Calculated properties

| Compound | Space group | Case | Theory | Remark | Result |
|---|---|---|---|---|---|
| (110) ZrNiPb half-Heusler surface | - | spin-restricted | r²SCAN+rVV10 | - | surface formation energy 2.04 J/m2 |
| FeSbSe | P21/c | temperature: 300, doping: 20 | r²SCAN | - | complexity factor (n-type, 10²⁰ carriers/cm³, 300 K) 2.9; n-type power factor anisotropy at room temperature (best-axis peak over worst-axis value at the same doping) 1.8; Nv*K* for holes (p = 10²⁰ cm⁻³, T = 300 K) 2.9; ratio of the maximum p-type power factor along the best axis to the worst-axis power factor at the same carrier concentration and 300 K 3.3 |
| PrAsO | Imm2 | (001) surface | r²SCAN | - | surface formation energy 0.78 J/m2 |
| TiIr3Al2 | P-3m1 | (10-12) surface | r²SCAN | - | electron work function 4.89 eV |
| CaLaAuSi3 | Fmmm | - | r²SCAN | - | cell volume per atom 21.9 Å³ per atom |
| Cu2HgSiTe3Se | Cm | (11-1) surface | r²SCAN+rVV10 | - | surface formation energy 0.49 J/m2 |
| (011) τ7-Fe2Al3Si3 surface | - | spin-restricted | r²SCAN | - | surface formation energy 1.70 J/m2 |
| Pt31RhS32 | Immm | - | r²SCAN | - | mass density 9.98 g/cm³; decomposition energy ΔEd (compound minus competing phases) 9 meV per atom; cohesive energy 4.85 eV atom⁻¹; D(EF) 0.00 per eV per atom |
| monoclinic ZrO2 | P21/c | Ag on Zr's site | the study of a defect (r²SCAN, against HSE06's band edges) | - | defect formation energy at mid-gap under the most favorable growth conditions 2.40 eV |
| Ag2CdSiTe3Se | Cm | - | HSE | - | computed band-gap energy 1.14 eV |
| (101) Mg2Zn3SeS4 surface | I-4m2 | - | r²SCAN+rVV10 | - | surface formation energy 0.77 J/m2 |
| (100) Hf5Zr5Ga6 surface | Amm2 | - | r²SCAN | on the ZrGa side of (100), next to Ga and Zr | dissociative chemisorption energy of H2 with fragments on neighbouring sites at the r²SCAN level -1.93 eV |
| Ta5GeB2 | I4/mcm | (102) surface, slab: large | the study of adsorption in BEEF-vdW (on RPBE's structures) | - | BEEF-vdW ensemble spread of the H* binding energy 0.06 eV |
| mullite-type Bi2Al4O9 | - | - | evGW0 | - | computed band-gap energy 5.09 eV |
| (120) NpRuGa2 surface | P21/m | - | r²SCAN | - | surface formation energy 1.17 J/m2 |
| MgSeO4 (magnesium selenate) | Cmcm | (112)-oriented surface | r²SCAN+U+rVV10 | - | surface formation energy 0.73 J/m2 |